Fe2TiO4 [C2/c] was studied in r2SCAN+U, where its hole mass (at 2° from [101]) equals 4.0 m_e and its hole mass (along b) equals 6.9 m_e. Within r2SCAN+U, InGa2MoO6 [C2/c] is found to have a hole mass (at 5° from the normal to the ab plane) of 1.5 m_e, a hole mass (at 5° from a) of 7.6 m_e and a hole mass (along b) of 9.6 m_e. Within r²SCAN, Ba3In4O9 [R32] is found to have a hole mass (in the ab plane) of 1.8 m_e and a hole mass (along c) of 12 m_e. Within r2SCAN+U, Na3Ca2WO6 [C2/m] is found to have a hole mass (along b) of 19 m_e and a hole mass (at 13° from the normal to the bc plane) of 41 m_e. C16H14ClNO3S [P1] was studied in r2SCAN+rVV10, where its hole mass (at 3° from a) equals 9.0 m_e and its hole mass (at 18° from c) equals 24 m_e. Within r2SCAN+rVV10, C12H14O2 [P-1] is found to have a hole mass (at 28° from the normal to the bc plane) of 3.0 m_e, a hole mass (at 19° from [01−1]) of 7.7 m_e and a hole mass (at 9° from [1−1−1]) of 48 m_e. Ag2PbF4 [I4_1/amd] was studied in r²SCAN, where its hole mass (in the ab plane) equals 3.7 m_e and its hole mass (along c) equals 30 m_e. Within r²SCAN, PbErCuS3 [Cmcm] is found to have a hole mass (along a) of 1.1 m_e, a hole mass (along b) of 2.0 m_e and a hole mass (along c) of 3.6 m_e. Within r2SCAN+rVV10, Rb3LaSm2S6 [C2/m] is found to have a hole mass (along a) of 0.78 m_e, a hole mass (along b) of 0.78 m_e and a hole mass (normal to the ab plane) of 4.1 m_e. AcBiCd2O6 [R3] was studied in r²SCAN, where its hole mass (in the ab plane) equals 4.0 m_e and its hole mass (along c) equals 7.4 m_e. Within r²SCAN, CaBi6O4(PO4)4 [P-1] is found to have a hole mass (at 16° from the normal to the ab plane) of 3.0 m_e, a hole mass (at 15° from a) of 5.7 m_e and a hole mass (at 15° from the normal to the ac plane) of 6.9 m_e. Cu2ZrSe2S [C2/m] was studied in r²SCAN, where its hole mass (along b) equals 0.28 m_e, its hole mass (at 34° from [101]) equals 2.0 m_e and its hole mass (at 16° from [10−1]) equals 3.1 m_e. Within r2SCAN+rVV10, Rb3TeS2 [P-62m] is found to have a hole mass (in the ab plane) of 14 m_e and a hole mass (along c) of 0.60 m_e. Cs2Cu3SnF12 [P21/c] was studied in r²SCAN, where its hole mass (along a) equals 6.8 m_e. Co2P3O10 [P2_1/m] was studied in r2SCAN+U, where its hole mass (along b) equals 0.86 m_e. Within r2SCAN+U, BaCo3(P2O7)2 [P2_1/c] is found to have a hole mass (along b) of 10 m_e, a hole mass (at 7° from [10−1]) of 11 m_e and a hole mass (at 7° from [101]) of 16 m_e. Within r2SCAN+rVV10, CsAgSrCl4 [P2_1/m] is found to have a hole mass (along b) of 0.80 m_e, a hole mass (at 9° from a) of 14 m_e and a hole mass (at 9° from the normal to the ab plane) of 44 m_e. Within r2SCAN+rVV10, Tl2UO2(TeO3)2 [P21/c] is found to have a hole mass (along a) of 2.2 m_e, a hole mass (along b) of 2.9 m_e and a hole mass (normal to the ab plane) of 9.7 m_e. CaSnF6 [P312] was studied in r²SCAN, where its hole mass (in the ab plane) equals 34 m_e and its hole mass (along c) equals 42 m_e. RbGaO2 [Pbca] was studied in r²SCAN, where its hole mass (along c) equals 4.0 m_e, its hole mass (along b) equals 4.4 m_e and its hole mass (along a) equals 14 m_e. Cs2S2O3·H2O [C2/m] was studied in r²SCAN, where its hole mass (along b) equals 16 m_e, its hole mass (at 18° from a) equals 25 m_e and its hole mass (at 18° from the normal to the ab plane) equals 26 m_e. CuZrTiO5 [P212121] was studied in r²SCAN, where its hole mass (along b) equals 9.4 m_e, its hole mass (along c) equals 10 m_e and its hole mass (along a) equals 17 m_e. Within r2SCAN+U, NiU2O6 [P321] is found to have a hole mass (along c) of 46 m_e. Within r²SCAN, LiBS3 [Pnma] is found to have a hole mass (along b) of 1.2 m_e, a hole mass (along c) of 1.6 m_e and a hole mass (along a) of 3.6 m_e. Within r2SCAN+U, FeV3Sb2(PO4)6 [P1] is found to have a hole mass (at 3° from the normal to the ac plane) of 4.5 m_e. Within r2SCAN+U+rVV10, KCoMoCl6 [C2] is found to have a hole mass (at 11° from a) of 2.5 m_e, a hole mass (along b) of 3.9 m_e and a hole mass (at 11° from the normal to the ab plane) of 4.8 m_e. Li2Cr3WO8 [Cc] was studied in r2SCAN+U, where its hole mass (along b) equals 1.8 m_e, its hole mass (at 20° from c) equals 2.0 m_e and its hole mass (at 20° from the normal to the bc plane) equals 4.6 m_e. CsK2SbS4 [I-42m] was studied in r2SCAN+rVV10, where its hole mass (in the ab plane) equals 5.2 m_e and its hole mass (along c) equals 3.7 m_e. Rb2Pt3S4 [Fmmm] was studied in r2SCAN+rVV10, where its hole mass (along c) equals 0.86 m_e, its hole mass (along b) equals 1.0 m_e and its hole mass (along a) equals 2.0 m_e. ZrTeS4 [Pmn2_1] was studied in r2SCAN+rVV10, where its hole mass (along b) equals 0.26 m_e, its hole mass (along a) equals 1.2 m_e and its hole mass (along c) equals 6.0 m_e. Within r²SCAN, YTa(PO4)2(SO4) [Cc] is found to have a hole mass (at 2° from c) of 2.0 m_e, a hole mass (at 2° from the normal to the bc plane) of 21 m_e and a hole mass (along b) of 22 m_e. Within r²SCAN, IrPTe [Pmn21] is found to have a hole mass (along a) of 0.22 m_e, a hole mass (along b) of 0.24 m_e and a hole mass (along c) of 0.69 m_e.